First-principles data

AlRu (space group Pm-3m), chromium substitutional on ruthenium (CrRu) by r2SCAN (remark: not checked against measurements) -> formation energy relative to that of Cr's most stable site (extreme Ru-rich limit, where a native defect costs no energy) 1.21 eV, formation energy relative to that of Cr's most stable site (extreme Al-rich limit, where a native defect costs no energy) 0.00 eV, formation energy relative to that of Cr's most stable site (chemical potentials midway between their two extremes) 0.27 eV